Computed values

crystal & symmetry & case & theory & DOS within ~0.2 eV of E$_{F}$ [states/eV per atom] & E$_{strain}$ [meV atom⁻¹] & applied uniaxial stress (σ > 0 for tension) [GPa] \\
\hline
monoclinic MoCo$_{2}$NiSi$_{5}$ & Cm & uniaxial [001] strain of +1%, laterally clamped & PBEsol & 0.178 & 1.244 & 3.082 \\